Computed values

Formula & Space group & System & Functional & Remark & Result & expt. \\
\hline
strontium selenide Sr$_{2}$Se$_{3}$ & I4$_{1}$md & at a pressure of 4 GPa & HSE06 & without LO-TO splitting & highest-frequency Γ mode without LO–TO splitting 274 cm-1 & - \\
Rb4Li2BiSb & Amm2 & - & HSEsol & - & electron band mass 0.15 mₑ & - \\
tantalum niobium bismuth oxide TaNbBi$_{2}$O$_{10}$ & Amm2 & - & HSE06 & - & lowest zone-centre optic mode frequency (negative when imaginary) 38.04 cm-1 & - \\
CdZn$_{4}$Se$_{4}$Te & Imm2 & - & r2SCAN & - & formation energy -0.75 eV/atom & - \\
B2 MnPd & Pm-3m & under biaxial strain of +2.4% in the (001) plane, other dimensions fixed & SCAN & not the ground state & calculated energy band gap 0.00 eV & unstrained MnPd (P4/mmm): band gap = 0 eV (metallic, no gap) \\
Hg$_{5}$Se$_{3}$Te$_{2}$ & Imm2 & - & PBEsol & - & polycrystalline shear modulus in the Voigt-Reuss-Hill approximation 13.98 GPa; E$_{VRH}$ 38.14 GPa; Hill-averaged Poisson ratio 0.364; aggregate compressional wave velocity V$_{P}$ 2.855 km/s; polycrystalline transverse sound velocity 1.321 km/s; Debye temperature (elastic) 141.1 K & - \\
Mg$_{2}$OS & Pmmn & - & evGW@r2SCAN & - & calculated energy band gap 5.75 eV & - \\
titanium copper antimonide TiCu$_{2}$Sb & P4/mmm & - & MS-B86bl & - & atomic volume 15.3 Å^3/atom & - \\